Simulation summary

Q: What does DFT-PBEsol give for Al at the coherent interface of Ir(111) with Ru(0001) (one solute atom per 0.77 nm², matched at 1:1 surface cells, rotated by 0°, Ru strained by 0.5% and 0.5%) (remark: the same calculation in r2SCAN missed its lab check; an idealized interface, with no sites tried inside the Ru; the conductor would break within itself first)?
A: The Rice-Wang change in the work of separation per solute atom (negative if embrittling) (solute on the Ir fracture surface) is -0.32 eV.

Q: What does BEEF-vdW on rev-vdW-DF2 geometries give for an ordered monolayer of the carboxylic acid C11H5F17O2 (R-COOH → RCOO* + H*, R = 1H,1H,2H,2H-perfluorodecyl, H* on a surface anion) on bare tetragonal SrTiO3(001), TiO2-ended (molecular coverage 2.2 nm⁻², 2 per periodic cell) (remark: not checked against measurements)?
A: The reaction energy per molecule (from the uncoated surface and the gas, negative if favourable) is -2.48 eV.